Simulation summary

hybrid DFT (HSE06) predicts that Al incorporated on the Mo sublattice (Al_Mo) in 3R-MoS2 (R3m) (remark: the carriers may be the host's own; not checked against measurements) has a zero phonon line (electron capture at charge 0) of 1.09 eV, a relaxation energy (electron capture at charge 0) of 0.08 eV, an emission peak if radiative (electron capture at charge 0) of 1.01 eV and an emission width at 300 K (electron capture at charge 0) of 0.15 eV.